MoSeTe (P63mc) (at 8 GPa) was studied in MS2, where its calculated band gap equals 0.4 eV. Within revTPSS, ZnGeAl (P4mm) (on the lattice of ZnLiAl) (remark: doubtful) is found to have a density of states within about 0.2 eV of the Fermi level of 0.377 states/eV per atom and a mean Fermi velocity of 10.57 10⁵ m/s.